With r2SCAN, we obtain for intermetallic ScZr₃In₄ (space group P4/mmm) a bulk modulus of 93 GPa.
With r2SCAN, we obtain for BaRhZn2Ga (space group P4/mmm) a bulk modulus of 72 GPa.
With r2SCAN, we obtain for ZrTi3 (space group Cmcm) a bulk modulus of 108 GPa.
Calculations on As4 La5 S1 (space group I4/mmm) with r²SCAN+rVV10 yield a bulk modulus of 74 GPa.
Calculations on CaMgPd₂Ge₂ (calcium magnesium palladium germanide) (space group P3̄m1) with r2SCAN yield a bulk modulus of 80 GPa.
With r2SCAN, we obtain for MnNi2Zn2 (space group C2/m) a bulk modulus of 146 GPa.
Calculations on ZrMnGe (zirconium manganese germanide) (space group Pnma) with r2SCAN yield a bulk modulus of 121 GPa.
With r²SCAN+rVV10, we obtain for Ba4BiPO (space group I4mm) a bulk modulus of 38 GPa.
With r2SCAN, we obtain for intermetallic Sc₄Ni₂PtAu (space group R3̄m) a bulk modulus of 122 GPa.
With r²SCAN+rVV10, we obtain for GeSiSe3 (space group P-31m) a bulk modulus of 35 GPa.
With r2SCAN, we obtain for RbTl₂Ga₃F₁₂ (rubidium thallium gallium fluoride) (space group R3̄m) a bulk modulus of 36 GPa.
With r2SCAN, we obtain for ordered Ga₀.₃₇₅Al₀.₆₂₅ (space group Cmmm) a bulk modulus of 78 GPa.